With HSE06 hybrid DFT, we obtain for a (010) slab of Ni3AsS (thickness ≈ 13 Å, indices referred to the ordered cell, Se substituted for the outermost S) a calculated band gap of 0.00 eV. With CAM-B3LYP, we obtain for RhIrSr6C6P4N2 (Pm, #6) a calculated band gap of 2.67 eV. Calculations on a (100) slab of Al2Hf3 (P42/mnm, #136) (15.0 Å thick film) with HSE06 hybrid DFT yield a calculated band gap of 0.00 eV. With r2SCAN meta-GGA, we obtain for the (110) surface of InGaAsSb (P2221) (4.3 Å film) a calculated band gap of 1.50 eV. Calculations on MgSc3Au2 (P4/mmm) with HISS yield a calculated band gap of 0.00 eV. Calculations on Rh3IrP8 (P1, #1) with WC yield a calculated band gap of 0.53 eV. Calculations on ordered AlP0.4Sb0.6 (R3m, #160) with HSE03 yield a calculated band gap of 0.85 eV. Calculations on a (101) slab of Al5CoRu4 (P4/mmm, #123) (11.6 Å thick film) with DFT-LDA yield a calculated band gap of 0.00 eV. With HSE06 hybrid DFT, we obtain for ZrYP2 (R-3m, #166) a calculated band gap of 0.00 eV. Calculations on ZnAgCuSiTe4 (C2, #5) with r2SCAN meta-GGA yield a calculated band gap of 0.46 eV. With HSEsol, we obtain for a (100) slab of AlZnBaSi2 (I-4m2, #119) (8.9 Å thick film) a calculated band gap of 0.00 eV. With HSE06 hybrid DFT, we obtain for a (11-20) slab of ordered ZnSe0.6Te0.4 (R3m, #160) (4.1 Å thick film) a calculated band gap of 3.31 eV. Calculations on a (110) slab of InCuAgSc (F-43m, #216) (13.8 Å thick film) with GGA-PBEsol yield a calculated band gap of 0.00 eV. Calculations on Ni5Co (P4/mmm, #123) with MS-B86bl yield a calculated band gap of 0.00 eV. Calculations on a (010) slab of Pd2AsTe (P21/c, #14) (9.7 Å thick film) with HSE12s yield a calculated band gap of 0.00 eV. Calculations on MnIr2Al3 (P4/mmm) with HSE12 yield a calculated band gap of 0.00 eV.